Computed values

## ZrTeS4 (C2/m), sheet, 5 layers
PET-MAD-S 1.6+D3(BJ) (machine-learned potential) results
cleaving energy: 0.4 J m-2

## tetragonal Ti4VFe5 intermetallic (P4/mmm)
GGA-PBEsol results
magnetic moment: 0.1 Bohr magnetons per atom

## monoclinic mercury zinc sulfide (HgZnS2) (Pm), S(i)^0 defect, 24-atom simulation cell, with respect to the elemental phases
r²SCAN results
formation energy E_f: 1.7 eV

## trigonal VTa5CN5 (P3m1)
PBEsol+DMFT results
largest screened d-shell local moment in the paramagnetic phase: 0.060 Bohr magnetons
maximum short-time (τ = 0) d-shell moment: 1.690 Bohr magnetons

## tetragonal cadmium mercury sulfide (CdHgS2) (I-42d), (1 1 0) slab, slab thickness = 6.2 Å
optB88-vdW results
calculated minimum direct band gap: 1.326 eV

## tetragonal CoPt4Pd intermetallic (P4/mmm), (1 1 0) slab, slab thickness = 5.8 Å
GGA-PBEsol results
magnetic moment: 0.5 Bohr magnetons per atom

## orthorhombic CuLaCaSSe2 (Cmcm), V(Cu)^0 defect, simulation box of 36 atoms
r²SCAN results
calculated largest gap near EF: 1.486 eV
calculated occupied-unoccupied gap: 0.000 eV

## hexagonal titanium niobium gallium carbide (TiNbGaC) (P-6m2), C(i)^0 defect, 32-atom simulation cell, with respect to the elemental phases
SevenNet-l3i5 (machine-learned potential) results
formation energy E_f: 1.0 eV